DFT results

At the MACE-MPA-0 (machine-learned potential) level, neutral antisite As on the Ga sublattice (AsGa) (next to 4 P) in Ga2AlP2As in Imm2 (30 atoms per supercell, pure elements as reference) shows a defect formation enthalpy ΔH_f of 2.0 eV.

At the GGA-PBEsol level, neutral H at an interstitial site (H_i) in PbMg2S3O12 in P6_3/m (36-atom host supercell) shows a total magnetic moment per cell of 1 μ_B and a largest on-site spin moment of 0.702 μ_B.

According to LAK, a neutral P vacancy in In3P2As in P-3m1 (24-atom cell, from the pure elements) (remark: doubtful: it includes the strain energy of another functional's geometry) has a defect formation enthalpy ΔH_f of 0.0 eV.

At the r²SCAN level, TaNb2N3 in Amm2 shows a volume of 11 Å3/atom.

At the LDA level, HfSnS2Se2 in Pm (remark: without LO-TO splitting) shows a top zone-centre optical mode of 314 cm^-1.

According to GLLB-SC, a nanosheet of ZrSn2S6 in C2/m (2 monolayers) has an effective mass of electrons of 0.71 m_e.

At the GGA-PBE level, Ge incorporated on the Al sublattice (GeAl) (next to 10 Al and 2 Mo) in MoAl5 in C2/c (1 out of 30) shows a density of electronic states g(E) within roughly 0.4 eV on either side of the Fermi level of 0.288 states/eV per atom.

According to GFN1-xTB (tight binding), Ti4CN3 in Pm-3m has a G_H of 118.4 GPa, an E_VRH of 306.3 GPa, an enthalpy of mixing ΔH_mix from the Fm-3m end members TiN and TiC of -42.42 meV/atom, a Voigt-Reuss-Hill Poisson ratio ν_VRH of 0.294, a longitudinal wave velocity of the polycrystalline aggregate of 8.629 km/s and a transverse acoustic velocity v_T in polycrystalline form of 4.662 km/s.

According to WC, a neutral O interstitial in SnSiO4 in Cmmm (24-atom cell, from the pure elements) (remark: doubtful: it includes the strain energy of another functional's geometry) has a defect formation enthalpy ΔH_f of 1.8 eV.

According to GGA-PBE, CsKSe3 in Cmc2_1 has an E_f of -0.8 eV/atom.

According to rev-vdW-DF2, a sheet of Mo3Se5Te in Cm (1 layer) (remark: doubtful) has an ionization potential of 5.3 eV.

According to GGA-PBEsol, YScGa2N4 in C2/m has a volume of 11 Å3/atom.

According to MACE-MPA-0 (machine-learned potential), a neutral vacant Ge site (VGe) (site 3 of 5) in Sn2Ge5Si5 in Pm (24 atoms per supercell, pure elements as reference) has a defect formation enthalpy ΔH_f of 2.2 eV.

According to GGA-PBE, GaBNP in R3m has an a of 3.224 angstrom, a c of 16.05 angstrom, a mass density of 4.330 g/cm³, a mean nearest-neighbour distance of 1.780 angstrom and a separation of the closest pair of atoms of 1.569 angstrom.

According to PET-OMat-S (machine-learned potential), Al2AsN in P-4m2 has a volume of 16 Å3/atom.

At the GGA-PBEsol level, the (110) surface of tetragonal LaC2 in I4/mmm (11.0 Å film) shows a surface energy per unit area of 0.6 J m⁻².

At the PBE+D3(BJ) level, Te substituting for Se (site 6 of 6) in HfZrSnSe6 in P3m1 (1 in 24) shows an a of 3.773 angstrom, a c of 18.25 angstrom, an average bond length at the dopant site (3 nearest neighbors) of 2.873 angstrom and an atomic volume change ΔΩ/Ω_0 of 0.916 %.

At the r²SCAN level, the (001) surface of Ni3Sn2Sb2 in C2/m (15.3 Å film) shows a density of electronic states g(E) within roughly 0.2 eV on either side of the Fermi level of 0.471 states/eV per atom.

At the PET-OMat-S (machine-learned potential) level, CsLiCl2 in P4/nmm shows a G_H of 6.40 GPa, an E_VRH of 17.00 GPa, a C11 of 26.62 GPa, a C12 of 24.35 GPa, a C13 of 5.16 GPa and a C33 of 29.33 GPa.

At the GGA-PBEsol level, MnCo2Pd3Ni6 in Pm shows a magnetization M of 1.0 Bohr magnetons per atom.

At the GGA-PBEsol level, the (001) surface of Mg6SiGe2 in Immm (6.7 Å film) shows a surface energy per unit area of 0.9 J m⁻².

At the GGA-PBEsol level, the (11-20) surface of CoCu in P-6m2 (3.7 Å film) shows a workfunction of 4.3 eV.

At the r²SCAN level, Mg2Hg2S3Se in R3m shows a theoretical energy band gap of 1.0 eV.

At the r²SCAN level, the (010) surface of Al2Se3 in Cc (10.0 Å film) shows an ionization potential of 6.2 eV.